Calculated properties

AlGaP2 [P3m1, no. 156] by PET-MAD-S 1.6 (machine-learned potential) -> average volume per atom 20.4 Å3/atom